{"formula": "ordered AlSe0.5S0.5", "sg": "R3m, no. 160", "case": "(0001) in-plane biaxial strain of +2.4%", "xc": "PBE+D3(BJ)", "volume per atom [A^3/atom]": 23.7}
{"formula": "AuCdPb8", "sg": "C222, no. 21", "xc": "RPBE", "volume per atom [A^3/atom]": 33.0}
{"formula": "NiWMo2", "sg": "Cmm2, no. 35", "case": "-1.6% uniaxial deformation along [100]", "xc": "EAM (force field)", "volume per atom [A^3/atom]": 14.9}
{"formula": "VWC", "sg": "Pmn21", "case": "+1.6% uniaxial strain along [100]", "xc": "PBEsol", "volume per atom [A^3/atom]": 11.6}